Calculated properties

β-Si3N4(0001) with 6.0 NH2 and 6.0 NH per nm², etch step (*N)SiF3 + HF(g) → *NH + SiF4(g) (HF breaking the last Si-N back bond; once the site has reacted with 2 HF; the site also has a dative bond), 1.50 nm² cell
functional: r2SCAN+rVV10
remark: not checked against measurements; other bonds change too; the reference surface relaxed to a lower form
E_ads of the reactant prior to reaction (more negative = stronger binding): -0.85 eV
ΔE_rxn (separated reactants → separated products): -0.61 eV

gaseous TiCl3(NMe2), name: trichloro(dimethylamido)titanium
functional: G0W0@ωB97X-D3(BJ)//ωB97X-D3(BJ)
remark: not checked against measurements
ionization energy of occupied level 7, counted from the highest, degenerate levels grouped: 12.9 eV
ionization energy of occupied level 8, counted from the highest, degenerate levels grouped: 13.2 eV
ionization energy of occupied level 9, counted from the highest, degenerate levels grouped: 14.2 eV
ionization energy of occupied level 10, counted from the highest, degenerate levels grouped: 14.8 eV
ionization energy of occupied level 11, counted from the highest, degenerate levels grouped: 16.2 eV
ionization energy of occupied level 12, counted from the highest, degenerate levels grouped: 16.5 eV

a-GaZnO (Ga:Zn = 5:1), Zn atom (neighbours O at 1.91, 2.00 and 2.12 Å; H at 1.73 Å; nearest metal Ga at 3.24 Å; 1.73 Å from the defect) at an O vacancy holding one H (charge 0; as H on metal; the missing O was bonded to 2 Ga and 1 Zn; nearest metals Ga at 1.6 Å, Ga at 1.9 Å, Zn at 2.3 Å, Ga at 3.0 Å and Ga at 3.3 Å)
functional: LAK on r2SCAN geometries
remark: not checked against measurements; a learned potential made the glass; the isotropic part lacks core polarization; this form is never the stable one in HSE06
isotropic part of the ⁶⁷Zn hyperfine interaction: 106 MHz
principal ⁶⁷Zn hyperfine coupling constant of smallest magnitude: 98.0 MHz
intermediate-magnitude principal component of the zinc-67 hyperfine interaction: 101 MHz
zinc-67 principal hyperfine parameter A of largest magnitude: 119 MHz

amorphous In-Ga-Zn-O (In:Ga:Zn = 2:3:1), Zn atom (bonded to 4 O at 1.85 to 2.13 Å), no defects, quench #8
functional: r2SCAN with semicore states
remark: such values missed their lab check; a learned potential made the glass
⁶⁷Zn NQCC (C_Q): -34.0 MHz

fluorinated α-Al2O3(0001) with 5.1 terminal and 5.1 bridging F per nm², etch step *AlF2 + HCl(g) → *AlF2-Cl + H (on 1 O) (HCl splitting its H-Cl bond), 1.37 nm² slab model
functional: r2SCAN+rVV10
zero-point energy correction to the barrier relative to the adsorbed reactant: -0.06 eV
transition-state ZPVE relative to that of the separated reactants: 0.00 eV
ZPE correction to the reactant adsorption energy: 0.06 eV
change in zero-point energy from the separated reactants to the product: 0.13 eV

C-type yttrium oxide, Si(i) diffusion, path: the lowest for long-range travel, charge 0
functional: DFT-r2SCAN
remark: a rival form or path lies close; not checked against measurements
volume of migration, defined as +∂Em/∂p: 1.4 Å3
dE_m/dε for in-plane biaxial strain, (001) plane (ε > 0 in tension, min. over orientations): -94 meV/%
strain derivative of the migration barrier for biaxial strain in the (001) plane (tensile positive), maximum over orientations: 59 meV/%
minimum strain derivative of the migration barrier over orientations, uniaxial stress along [110] (tensile strain positive): -72 meV/%
upper limit over orientations of the slope of hopping barrier versus tensile strain, uniaxial loading along [110]: 49 meV/%

polar orthorhombic Hf0.5Zr0.5O2 (space group Pca2_1) with 3.12% of the cations replaced by Zn and 3.12% by W, fully relaxed (zero stress), one Hf15Zr15ZnWO64 SQS realization, single ferroelectric domain, Voigt axes 1 ∥ long lattice vector and 3 ∥ P counted from fluorite
functional: DFT-HSE06
remark: not checked against measurements
d33: -1.8 pm/V
d31: -7.7 pm/V
d32: -1.7 pm/V
d15: -5.5 pm/V
d24: 5.9 pm/V
clamped-film piezoelectric coefficient d33,f along c: -4.04 pm/V

cluster of 3 Ti atoms on adsorbate-free Ge(100) in the p(2×2) buckled-dimer reconstruction, lowest-energy configuration found, surface reaction allowed
functional: DFT-PBEsol
remark: the same calculation in r2SCAN+rVV10 missed its lab check; an atom lies within the surface; includes the cost of raising sunken adatoms to the surface; it reacts with the surface, and a lower structure may well be missing
energy gain per atom on clustering of isolated adatoms (positive if clustering is favorable): -0.31 eV

gaseous Te(NH2)(NEt2)⁺, doublet, cation of: amido(diethylamido)tellurium
functional: ωB97X-D3(BJ)
remark: the ion is at best metastable
shortest central atom–ligand distance d(Te–N): 1.953 Å
longest Te(center)–N(ligand) distance: 1.976 Å
bond angle ∠(N–Te–N): 96 deg

gas-phase dissociative ionization e⁻ + IrCp(vtms) → Ir(vtms) + Cp⁺ + 2 e⁻, vtms: vinyltrimethylsilane
functional: r2SCAN-D4//ωB97X-D3(BJ)
remark: not checked against measurements
thermochemical threshold at 0 K: 12.35 eV

polar orthorhombic (Pca21) Hf0.5Zr0.5O2 with Sn on 6.25% of the cation sites, (111) film at +2% biaxial strain, one quasi-random Hf15Zr15Sn2O64 cell, single domain, axis 1 the long one and 3 along the polarization as counted from fluorite
functional: DFT-PBEsol
remark: not checked against measurements
elastic stiffness coefficient c11 (Voigt notation): 246 GPa
elastic stiffness coefficient c22 (Voigt notation): 354 GPa
elastic stiffness coefficient c33 (Voigt notation): 350 GPa
elastic stiffness coefficient c23 (Voigt notation): 105 GPa
elastic stiffness coefficient c13 (Voigt notation): 56 GPa
elastic stiffness coefficient c12 (Voigt notation): 86 GPa

(2×2) reconstruction of clean InAs(111)B, reaction Si2H6(g) → SiH3* + SiH3* (dissociative adsorption) at two atoms of one trimer (bare As and bare As), lateral cell area of 1.92 nm²
functional: transition-state theory on rev-vdW-DF2//r2SCAN+rVV10
remark: r2SCAN+rVV10 missed its lab check on barriers
log10 r (r in s⁻¹ per free site), from the gas phase at 1 Torr and 400 °C: -8.6
log10 r (r in s⁻¹ per free site), from the gas phase at 1 Torr and 550 °C: -6.5
log10 r (r in s⁻¹ per free site), from the gas phase at 1 Torr and 700 °C: -5.1
lg(k/s⁻¹), adsorbed state → TS, at 400 °C: -0.8
lg(k/s⁻¹), adsorbed state → TS, at 550 °C: 1.6
lg(k/s⁻¹), adsorbed state → TS, at 700 °C: 3.3

hafnium carbide (space group Fm-3m, cubic), interstitial Re (Re(i))
functional: DFT-r2SCAN
Bader charge on Re: 0.49 e
Re site moment, m(Re): 0 μ_B
relaxation volume: 27.5 Å3
minimum Re-C distance: 1.95 Å
minimum Re-Hf distance: 2.25 Å

the reaction MoF5* → MoF4* + F* on Mo(110) precovered with 10.7 F per nm², 1.12 nm² cell
functional: harmonic transition-state theory on optB88-vdW//rev-vdW-DF2
remark: the same calculation in rev-vdW-DF2 missed its lab check on clean surfaces' barriers; the layer has a lower arrangement that the search missed; the layer rearranges into a higher form than its reference, and a lower one may exist; may be too fast, as any rise to the separated fragments isn't counted
log10 of the reactive sticking coefficient at 300 °C, neglecting site blocking by the layer: 0.0

amorphous In-Ga-Zn-O (In:Ga:Zn = 1:1:2), O atom (neighbours Ga at 1.77 Å (which has 4 O), Zn at 1.92 Å (3 O), Zn at 2.01 Å (3 O); 2.58 Å from the defect) at interstitial H (charge -1; as H on metal; nearest metals Zn at 1.7 Å, Zn at 1.8 Å, Zn at 2.8 Å, Zn at 3.0 Å and In at 3.0 Å)
functional: HSE06 on r2SCAN geometries
remark: such values missed their lab check; a learned potential made the glass; usually not the lowest form at this charge
¹⁷O C_Q: -4.98 MHz
electric field gradient asymmetry parameter: 0.72

adsorbate-free Ta(110), surface Ta atom (bonded to 10 Ta, and to 2 F of the adsorbate; level with the adsorbate-free surface's top heavy atom) beside reacted ClF3 (split into Cl (on Ta) and 3 × F (on Ta)), surface coverage 0.81 nm⁻²
functional: r2SCAN+rVV10
remark: other products may be lower
minimum Ta–Ta bond length: 2.76 Å
length of the longest tantalum–tantalum bond: 3.34 Å
shortest Ta–F bond length to the adsorbate: 2.18 Å
longest Ta–F(ads) bond length: 2.20 Å

a-InZnO (In:Zn = 1:2), O atom (neighbours Zn at 1.97 Å (which has 4 O), Zn at 2.05 Å (4 O), Zn at 2.07 Å (5 O), In at 2.10 Å (6 O)), no defects, quench #5
functional: r2SCAN ΔSCF
remark: not checked against measurements; a learned potential made the glass
O 1s BE shift vs. mean O BE of the defect-free film: -0.28 eV

interstitial Co in amorphous Al3O3N, total charge 0, sample mean over the set of cells
functional: DFT-r2SCAN
remark: not checked against measurements; a learned potential made the glass; a lower path may be missing; charge or spin leaves the guest in some cells; an electronic state is unsure
energy barrier to migrate 10 Å from the most stable site: 1.96 eV

reactant complex (RC) for TaBr5 + (CH3)3CNH2 → Ta((CH3)3CNH)Br4 + HBr (protolysis, gas phase), multiplicity: singlet
functional: ωB97X-D3(BJ)
entropy relative to the separated reactants at 298 K and 1 bar: -185.1 J/(mol K)
net charge of the first reactant fragment from Hirshfeld population analysis: -0.21 e

bixbyite In2O3(111) with a bridging hydroxyl coverage of 3.4 OH/nm², reaction O-SnMe(NMe2)2* + H2O → O-SnMe(NMe2)(OH)* + HNMe2 (co-reactant's ligand exchange; following O-H* + SnMe(NMe2)3 → O-SnMe(NMe2)2* + HNMe2; the grafted Sn is bonded to one O of the surface), lateral cell area of 1.78 nm²
functional: transition-state theory on HSE06-D3(BJ)//r2SCAN+rVV10
remark: r2SCAN+rVV10 missed its lab check on barriers; the barrier may be largely the molecule's release from another site
log10 r (r in s⁻¹ per free site), from the gas phase at 1 Torr and 200 °C: 2.0
log10 r (r in s⁻¹ per free site), from the gas phase at 1 Torr and 300 °C: 1.9
log10 r (r in s⁻¹ per free site), from the gas phase at 1 Torr and 400 °C: 1.8
lg(k/s⁻¹), adsorbed state → TS, at 100 °C: 2.0
lg(k/s⁻¹), adsorbed state → TS, at 200 °C: 4.3
lg(k/s⁻¹), adsorbed state → TS, at 300 °C: 5.8

InGaZnO4 (amorphous, 6.9 surface OH per nm²), C atom (bonded to 2 H and 2 C) of intact adsorbed (3-dimethylaminopropyl)dimethylindium, surface coverage 0.86 nm⁻²
functional: r2SCAN ΔSCF on r2SCAN+rVV10 geometries
remark: its lab check passed, but had no case like this; one small patch, and a learned potential made the glass; the surface is metastable, as it has a lower form; partly dissociated, with a bond stretched by over 18%; a bond of the surface opens
EB(C 1s) (adsorbate-free surface E_vac = 0, calibrated to one experimental line): 289.53 eV

near-interface V_As in a pseudomorphic In0.5Ga0.5P/GaAs(001) heterostructure, 2.1 Å into the GaAs from interface 1, site bonded to 4 Ga
functional: DFT-HSE06
remark: one site in one model; one charge is only metastable; this method missed its lab check
mass-weighted structural difference between the equilibrium geometries in charge states +3 and +1: 14.2 amu^½ Å

α-cristobalite SiO2(101) with a single-silanol density of 4.9 nm⁻², band of the rock of CH3 bonded to Al (the higher in wavenumber of 2 such; 3 modes per cell) at the reacting site after the step O-SiMe3* + [AlMe2(OiPr)]2 → O-Al2Me3(OiPr)2* + SiMe4 (earlier: SiMe3(NMe2) binds at O-H and loses NMe2 as HNMe2), A_cell = 1.6 nm²
functional: DFT-PBEsol
remark: such values missed their lab check in r2SCAN+rVV10; the product may have lower forms; less sure, as it couples to atoms that were held
intensity-weighted harmonic frequency ΣI_iω_i/ΣI_i: 714 cm⁻¹

monoclinic gallium oxide, Be–S defect pair (Be(Ga)–S(O)), ground-state configuration in each charge state
functional: DFT-HSE06
remark: not checked against measurements
relaxation volume at charge +1, Fermi level at the top of the valence band: 1.5 Å3
relaxation volume for q = +1, EF at the CBM: 8.9 Å3
∂E^f/∂ε_biax, (001) plane, tensile ε > 0, q = +1, EF = VBM: 82 meV/%
dE^f/dε under [100] uniaxial tension, charge state +1, EF = EV: 71 meV/%